DFT results

Task: estimate the r²SCAN result for Cu2HfS3 [P21/m].
Answer: orientationally averaged effective hole mass (harmonic average) 0.567 mₑ

Task: estimate the WC result for MgZnSe2 [P3m1].
Answer: orientationally averaged effective hole mass (harmonic average) 0.365 mₑ, Hill-averaged shear modulus GH 17.36 GPa, E_VRH 46.99 GPa, c11 78.54 GPa and c12 43.28 GPa